Calculated properties

Within HSE06 hybrid DFT, a rhodium-on-silicon substitution (Rh_Si) in FeSi2 (#123) (1 in 16) is found to have a density of states within about 0.4 eV of the Fermi level of 0.175 states/eV per atom. Within PBEsol+D3, In4SiCS2 (I-42m) is found to have a formation energy of 0.0 eV per atom. Within optPBE-vdW, δ-Pd2Al3 is found to have a volume of 16 Å³ per atom. The (11-20) face of CaSn2 (#166) (11.1 Å film) was studied in HSE06 hybrid DFT, where its work function equals 3.9 eV. Within HSE06 hybrid DFT, the (100) surface of Ca6AgGa5 (Cmmm) (7.7 Å film) (remark: doubtful: the cells may differ in a second way, such as a distortion that only some of them made, so their differences needn't come from the stated change) is found to have a density of states within about 0.2 eV of the Fermi level of 0.486 states/eV per atom. Within mBEEF, the (110) surface of Pd2AgGa (P4/mmm) (4.1 Å film) (remark: doubtful) is found to have a work function of 4.4 eV. The (11-20) face of CsLiZrF6 (#149) (8.2 Å film) was studied in DFT (PBEsol), where its ionization potential equals 7.1 eV. Within WC, a carbon-on-oxygen substitution (C_O) (site 1 of 3) in high-pressure delta-V2O5 (10% C) is found to have a net spin moment of the cell of 1.934 μB and a largest spin moment on one atom of 0.389 μB. Neutral thallium on the sodium site (Tl_Na) in Fr2NaTlCl6 (#225) (40-atom cell) was studied in DFT (PBEsol), where its theoretical widest gap near the Fermi level equals 1.900 eV and its theoretical gap between filled and empty levels equals 1.380 eV. Within DFT (PBEsol), the (10-10) face of Sc2Co3Al (#194) (13.0 Å film) (remark: doubtful: the cells may be in different spin or electronic states, so their differences needn't come from the stated change) is found to have a density of states within about 0.2 eV of the Fermi level of 1.208 states/eV per atom and a spin polarisation near the Fermi level of -25.34 %. A cadmium-on-magnesium substitution (Cd_Mg) (next to 2 Bi and 10 Mg) in Mg14MnBi (#187) (1 in 42) was studied in r2SCAN meta-GGA, where its substitution energy equals -0.1 eV. Within r2SCAN meta-GGA, a neutral Hf vacancy in V2HfTa2C5 (R3m) (40-atom cell, from the pure elements) is found to have a formation energy of 5.9 eV. Within PBEsol+DMFT, the (100) face of YCo2P2 (#129) (7.7 Å film) is found to have a theoretical band gap of 0.0 eV. Within DFT-LDA, a sheet of HfPt2S3Se3 (remark: doubtful) is found to have an ionization potential of 5.7 eV. TaGe (#198) was studied in rev-vdW-DF2, where its density of states within about 0.4 eV of the Fermi level equals 0.383 states/eV per atom. The (001) face of MnAu6Ag2 (#12) (16.4 Å film) was studied in r2SCAN+rVV10, where its density of states within about 0.2 eV of the Fermi level equals 0.318 states/eV per atom, its spin polarisation near the Fermi level equals -12.83 % and its largest spin moment on one atom equals 4.432 μB. Within r2SCAN meta-GGA, LiRaFeF6 (P312) (remark: doubtful) is found to have a hole mass (harmonic mean over directions) of 5.785 m_e. A neutral strontium self-interstitial (Sr_i) in ordered Ba0.75Sr0.25Au (#229) (32-atom cell) was studied in r2SCAN meta-GGA, where its density of states within about 0.4 eV of the Fermi level equals 0.690 states/eV per atom. A neutral carbon interstitial defect (C_i) in HfAuAg (#107) (27-atom cell, from the pure elements) was studied in SevenNet-0 (machine-learned potential), where its formation energy equals 1.9 eV. A hafnium-on-niobium substitution (Hf_Nb) in beta-Nb2C (1 in 18) was studied in r2SCAN+rVV10, where its density of states within about 0.4 eV of the Fermi level equals 0.479 states/eV per atom. Within HSE06 hybrid DFT, ZnGeO3 (#72) is found to have a theoretical band gap of 4.4 eV. A platinum-on-palladium substitution (Pt_Pd) in a sheet of FePd2O6 (1 in 8) was studied in DFT (PBEsol) (remark: doubtful), where its substitution energy equals -0.3 eV. A neutral gold-site vacancy (V_Au) in La5Pd2Au (#140) (32-atom cell) was studied in HSE12s, where its density of states within about 0.4 eV of the Fermi level equals 0.953 states/eV per atom. The (110) surface of Rb2SiF6 (Fm-3m) (11.9 Å film) was studied in DFT (PBEsol), where its theoretical smallest direct gap equals 6.727 eV.